Computed values

Q: What does r2SCAN give for shear displacement of 1/3[-1-123] across the (11-22) slip plane in hexagonal Zr [P63/mmc, #194]?
A: The slip vector length is 6.091 Å.

Q: What does r2SCAN give for slip by 1/3[-1-123] on (11-22) in Os [P63/mmc]?
A: The slip vector length is 5.113 Å.